Relaxed structures from a DFT study of the reaction O-H* + Al(iBu)3 → O-Al(iBu)2* + isobutane (first ligand exchange) on hydroxylated α-Al2O3(0001), with 15.3 bridging OH per nm²

They can include metastable forms, forms that only their symmetry keeps from distorting, and reference structures, such as a clean host or a free molecule. Many lattices were held, and may come from another functional. Learned potentials proposed many of the starting structures, and made any amorphous part.

A slab (50 Al, 8 C, 38 H and 84 O atoms), relaxed in r2SCAN+rVV10 with the first 35 atoms held:
180
Lattice="12.5758 0 0 -6.2879 10.891 0 0 0 25" pbc="T T F"
Al 0.001 0 6
Al 8.085 1.556 6
Al 3.594 3.112 6
Al -0.897 4.668 6
Al 7.187 6.224 6
Al 2.696 7.78 6
Al -1.796 9.335 6
O 11.002 0.59 6.137
O 1.299 1.069 6.137
O 3.871 1.453 6.137
O 6.511 2.146 6.137
O 9.383 2.625 6.137
O -0.621 3.009 6.137
O 2.019 3.702 6.137
O 4.892 4.181 6.137
O 7.464 4.565 6.137
O -2.472 5.258 6.137
O 0.401 5.737 6.137
O 2.972 6.121 6.137
O 5.612 6.814 6.137
O -4.091 7.293 6.137
O -1.519 7.677 6.137
O 1.121 8.369 6.137
O 3.994 8.848 6.137
O 6.565 9.233 6.137
O -3.37 9.925 6.137
O -0.498 10.404 6.137
O 2.074 10.789 6.137
Al 5.391 1.038 7.002
Al 0.899 2.594 7.002
Al 8.984 4.149 7.002
Al 4.492 5.705 7.002
Al 0.001 7.261 7.002
Al -4.491 8.817 7.002
Al 3.594 10.373 7.002
Al 2.695 0.519 7.281
Al 10.78 2.073 7.278
Al 6.29 3.63 7.278
Al 1.798 5.189 7.278
Al -2.696 6.743 7.275
Al 5.39 8.299 7.28
Al 0.9 9.854 7.278
O 4.276 0.069 8.282
O 6.787 0.557 8.276
O 9.6 0.93 8.276
O -0.212 1.623 8.276
O 2.298 2.121 8.286
O 5.109 2.489 8.283
O 7.869 3.175 8.278
O 10.377 3.669 8.268
O 0.621 4.045 8.281
O 3.381 4.73 8.282
O 5.889 5.222 8.278
O 8.698 5.598 8.273
O -1.118 6.291 8.269
O 1.399 6.784 8.276
O 4.208 7.151 8.277
O 6.972 7.847 8.276
O -3.094 8.34 8.274
O -0.284 8.712 8.278
O 2.476 9.4 8.277
O 4.992 9.894 8.274
O -4.773 10.27 8.277
Al -0.907 4.665 9.135
Al 7.189 6.223 9.146
Al 0.001 0.001 9.15
Al 8.09 1.549 9.151
Al 3.601 3.11 9.154
Al 2.699 7.782 9.161
Al -1.799 9.335 9.152
Al 5.392 1.032 9.609
Al 0.899 2.598 9.613
Al 8.977 4.144 9.605
Al 4.495 5.705 9.604
Al -0.011 7.273 9.594
Al -4.492 8.819 9.607
Al 3.593 10.366 9.609
O -0.635 3.23 10.436
O 0.189 5.638 10.43
O 8.362 0.114 10.46
O 11.19 0.476 10.46
O 1.118 0.971 10.468
O 3.868 1.679 10.464
O 6.702 2.026 10.46
O 9.196 2.513 10.459
O 2.226 3.612 10.494
O 4.704 4.079 10.491
O 7.462 4.787 10.458
O -2.294 5.144 10.453
O 2.97 6.321 10.457
O 5.804 6.7 10.452
O 8.302 7.185 10.456
O -1.526 7.902 10.453
O 1.303 8.234 10.474
O 3.799 8.735 10.451
O 6.566 9.462 10.455
O -3.184 9.813 10.464
O -0.679 10.293 10.465
Al 1.736 5.224 11.316
Al 2.699 0.511 11.393
Al 10.78 2.069 11.384
Al 6.311 3.617 11.377
Al -2.692 6.738 11.381
Al 5.387 8.304 11.369
Al 0.911 9.837 11.386
Al 12.555 0.022 11.721
Al 8.068 1.563 11.723
Al 3.591 3.11 11.731
Al -0.928 4.675 11.698
Al 7.169 6.25 11.709
Al -1.809 9.348 11.719
Al 2.651 7.744 11.758
O 5.145 2.627 12.546
O 0.638 4.186 12.477
O 4.25 7.335 12.516
O 6.949 0.425 12.61
H 4.829 0.592 12.644
O 9.611 1.096 12.56
O -0.423 1.546 12.616
O 2.459 2.01 12.621
H 0.323 2.171 12.625
O 7.666 3.094 12.618
O -2.05 3.557 12.588
H 8.425 3.704 12.647
H 4.239 5.117 12.65
O 6.033 5.109 12.591
O 8.704 5.767 12.561
O -1.31 6.203 12.597
H -0.554 6.816 12.636
O 6.771 7.771 12.607
O -2.939 8.217 12.601
H 7.529 8.381 12.637
O -0.267 8.855 12.558
O 2.27 9.293 12.625
O 5.14 9.783 12.599
H 3.044 9.884 12.648
O -4.765 10.442 12.564
O -2.215 10.87 12.622
O 1.676 6.531 12.681
O 3.379 4.641 12.799
H 7.353 0.128 13.431
H 0.762 4.305 13.433
H 6.386 4.838 13.444
H 4.381 7.566 13.438
H -2.56 7.938 13.44
H 5.511 9.485 13.435
H 9.797 1.325 13.471
H 2.811 1.732 13.471
H 5.359 2.792 13.465
H -1.703 3.322 13.453
H 8.866 6.016 13.472
H -0.089 9.087 13.47
H -4.6 10.669 13.479
Al 2.463 5.702 14.048
H 5.572 6.721 14.622
H -0.98 5.305 14.811
H 1.234 3.381 14.879
H 3.378 7.894 15.114
H 4.854 4.399 15.195
C 1.573 4.361 15.258
C 3.518 6.82 15.329
H -1.122 3.699 15.565
C 5.018 6.544 15.556
H 2.507 4.103 15.791
C -0.867 4.753 15.75
C 5.259 5.087 15.947
H 6.326 4.87 16.069
C 0.554 4.842 16.302
H 3.019 6.682 16.303
H 5.477 8.525 16.324
H -1.599 5.141 16.466
H 0.753 5.899 16.539
C 5.618 7.477 16.607
H 6.692 7.305 16.742
H 4.763 4.853 16.895
H 0.504 2.987 17.414
C 0.662 4.055 17.606
H 5.128 7.331 17.576
H 1.654 4.167 18.052
H -0.081 4.379 18.343
